1. ordered Rb₀.₇₅K₀.₂₅TlCl₂ in R-3m: r²SCAN+rVV10 ΔH_f -1.72 eV/atom
2. Cu₂Mn₃Sn(PO₄)₆ in P1: r²SCAN+U energy above the convex hull 58 meV/atom, mass density 3.76 g cm⁻³, spin-orbit-corrected formation energy per atom -2.110 eV/atom
3. CaPd₂In₇ in I4/mmm: DFT-r2SCAN ε_2 at 0.5 eV excluding the intraband (Drude) term 74, ε_2 at 0.75 eV excluding the intraband (Drude) term 54, ε_2 at 1 eV excluding the intraband (Drude) term 46, ε_2 at 1.25 eV excluding the intraband (Drude) term 36, ε_2 at 1.5 eV excluding the intraband (Drude) term 36, ε_2 at 2 eV excluding the intraband (Drude) term 22
4. Sr₃YZn₄ in P4/mmm: DFT-r2SCAN L* value 78, colour parameter a* 1, CIE 1976 b* coordinate -2, C* value in CIELAB color space 2
5. C₁₀H₁₆N₄O₇Zn in P-1: r²SCAN+rVV10 closest N–H contact distance 1.01 angstrom, closest H–C contact distance 1.08 angstrom, closest C–O contact distance 1.24 angstrom, nearest-neighbour spacing d(C–C) 1.39 angstrom, closest N–Zn contact distance 1.98 angstrom
6. Li₃PuS₄ in P2/c: DFT-r2SCAN magnitude of the Pu spin magnetic moment with spin-orbit coupling 3.20 Bohr magnetons
7. CsPdF₃ in Pm-3m: DFT-r2SCAN electric field gradient (EFG) V_zz at cesium nuclei 0.00 ×10²¹ V/m², electric field gradient (EFG) V_zz at palladium nuclei 0.00 ×10²¹ V/m², electric field gradient (EFG) V_zz at fluorine nuclei 15.6 ×10²¹ V/m², asymmetry parameter η of the F EFG tensor 0.00
8. La₂Ni₃AuGe₄ in P-4m2: DFT-r2SCAN computed band gap including spin-orbit coupling 0.00 eV